We ran HSE06 on interstitial Ta in cubic BAs (F-43m) (remark: a lower state may be missing; this method missed its lab check) and found that its lowest value of q among the stable charge states is -1 e.

When the Ir<sub>In</sub> defect in zincblende indium phosphide (F-43m, No. 216) is calculated with HSE06, the lowest value of q among the stable charge states is -1 e.

When the Ru<sub>i</sub> defect in cubic yttrium oxide is calculated with HSE06 (remark: a lower state may be missing; this method missed its lab check), the lowest value of q among the stable charge states is -2 e.

When the B<sub>i</sub> defect in cristobalite-like germanium diselenide (I-42d, No. 122) is calculated with r2SCAN+rVV10 with HSE06 band edges (remark: a lower state may be missing), the lowest value of q among the stable charge states is -1 e.

We ran r2SCAN with HSE06 band edges on the H<sub>N</sub> defect in Al<sub>7</sub>BN<sub>8</sub> (Cm, No. 8) (an ordered alloy, on the 2a site with 1 B + 3 Al neighbours at a mean 1.83 Å) (remark: a charge may not be stable; the carriers may be the host's own) and found that its lowest value of q among the stable charge states is -2 e.

When interstitial F in Dy2O3 (Ia-3) is calculated with DD-RSH-CAM (remark: a lower state may be missing; a further charge may be stable; this method missed its lab check), the lowest value of q among the stable charge states is -1 e.

We ran HSE06 on the Cu<sub>i</sub> defect in B-niobium pentoxide (C2/c, No. 15) (remark: a lower state may be missing; this method missed its lab check) and found that its lowest value of q among the stable charge states is 0.00 e.

When the Nb<sub>Si</sub> defect in sinoite (disilicon dinitride oxide) is calculated with DD-RSH-CAM (remark: the carriers may be the host's own; a charge may not be stable; this method missed its lab check), the lowest value of q among the stable charge states is -3 e.